Formula	System	Theory	Remark	Result
intact Si–N bond close to the Si3N4/polar-face Al0.25Ga0.75N interface	1.1 Å into the amorphous Si3N4 from interface 2, the N face, (000-1), of Al0.25Ga0.75N against Si3N4, total charge 0, reaction: Si-N + HF → Si-F + H-N	RPBE	one path at one site in one model; the bonds that change differ from those named; may include a change elsewhere in the stack; not checked against measurements	IS energy referenced to the separated reactants, neutral site and gas-phase HF 0.10 eV; transition-state energy relative to the isolated neutral site and gas-phase HF 3.42 eV; final-state energy relative to the isolated neutral site and gas-phase HF 0.46 eV
a regular Hf-O bond near the interface of orthorhombic HfO2(100) on amorphous SiO2	0.6 Å into the orthorhombic HfO2 from interface 1, total charge 0, reaction: Hf-O + HF → Hf-F + H-O	r²SCAN+rVV10	one path at one site in one model; not checked against measurements	IS energy referenced to the separated reactants, neutral site and gas-phase HF -0.72 eV; transition-state energy relative to the isolated neutral site and gas-phase HF -0.29 eV; final-state energy relative to the isolated neutral site and gas-phase HF -0.76 eV
regular Si-O bond in the near-interface region of SiO2 on the polar surfaces of the 4H polytype of SiC (model 3)	0.2 Å into the amorphous SiO2 from interface 1, the Si face, (0001), of 4H-SiC against SiO2, total charge 0, reaction: Si-O + HF → Si-F + H-O	RPBE	one path at one site in one model; not checked against measurements	IS energy referenced to the separated reactants, neutral site and gas-phase HF 0.32 eV; transition-state energy relative to the isolated neutral site and gas-phase HF 1.07 eV; final-state energy relative to the isolated neutral site and gas-phase HF -0.57 eV
oxygen vacancy near the Si4O5N2/Si(001) interface	4.7 Å into the amorphous Si4O5N2 from interface 1, total charge 0, reaction: among the atoms of Si-Si + HF, a step that breaks F-H and forms Si-H and Si-F	r2SCAN	one path at one site in one model; the start is hardly a minimum; may include a change elsewhere in the stack; the reactants have a lower arrangement; not checked against measurements	IS energy referenced to the separated reactants, neutral site and gas-phase HF 0.22 eV